DFT results

* bare, unpassivated (-111) surface of the monoclinic polymorph of HfO2, Co atom (in C12H10Co2O6; bonded to 5 C and Co, and to O of the surface) of reacted dicobalt hexacarbonyl tert-butylacetylene (rearranged), coverage 0.76 per nm²: r²SCAN on r²SCAN+rVV10 geometries (remark: other products may be lower) ground-state Bader charge of Co 0.81 e
* hydroxylated α-cristobalite SiO2(101) (single silanols, 4.9 OH/nm²), gain peak (mostly the O-H stretch of hydrogen-bonded OH bonded to Si) in the infrared difference spectrum (after less before, reacting groups only, field normal to the surface, 20 cm-1 line width) of the step Zn-O-H* + Hf(NMe2)4 → Zn-O-Hf(NMe2)3* + HNMe2 (earlier: ZnMe2 binds at O-H and loses Me as CH4, then H2O replaces the grafted group's Me with OH, releasing CH4), 1.6 nm² cell: r²SCAN+rVV10 (remark: such values missed their lab check in r2SCAN+rVV10; the product may have lower forms) harmonic frequency 2831 cm-1